Simulation summary

1. tetragonal barium lanthanum titanium oxide (BaLaTi2O6) (P4/mmm, no. 123): r2SCAN meta-GGA shear modulus 106 GPa, Young's modulus 268 GPa
2. tetragonal copper cobalt sulfide (CuCo3S4) (I-42m, no. 121), double counting: fixed, kelvin: 600: PBEsol+DMFT at 600 K with a fixed double counting, paramagnetic paramagnet's gap by DMFT 0.0 eV, mass enhancement by DMFT 2.5, electronic heat capacity coefficient γ by DMFT, per formula unit 56.4 mJ/(mol K²), paramagnet's largest lasting local moment along one axis by DMFT 1.1 μB, largest instantaneous local moment along one axis by DMFT 1.83 μB
3. tetragonal Pd3Ba2O4Cl2 (I4/mmm, no. 139): HSE06 hybrid DFT calculated band gap 0.30 eV
4. tetragonal Mn-Rh-Ir compound Mn2RhIr (P4/mmm, no. 123): DFT (PBE) largest atomic moment 2.90 μB, magnetisation 0.00 T, size of the spin polarisation at Fermi level 0.0 %, lead of parallel spins over the best other order -407 meV per magnetic atom
5. PdTa2Se6 (C2/m): DFT (PBE) formation energy -0.70 eV/atom
6. beta-pentalithium aluminate: r2SCAN meta-GGA density 2.27 g/cm³, cohesive energy 4.67 eV/atom; vs experiment: Li5AlO4 (phase not stated): density = 2.22 g/cm³
7. Y5Co3C8Cl2 (P1): DFT (PBE) calculated band gap 0.00 eV
8. tetragonal ammonium chloride (P4/nmm, no. 129): DFT (PBE) net magnetic moment 0.00 μB/atom
9. CoSb2 (Pa-3): DFT (PBE) net magnetic moment 0.00 μB/atom
10. cubic strontium scandium vanadium oxide (Sr2ScVO6) (Fm-3m, no. 225): r2SCAN meta-GGA formation energy -3.24 eV/atom
11. TiNiAs (P4/nmm): r2SCAN+rVV10 volume 13.7 Å³/atom
12. monoclinic bismuth cadmium oxide (Bi2Cd6O9) (P2, no. 3): r2SCAN meta-GGA net magnetic moment 0.00 μB/atom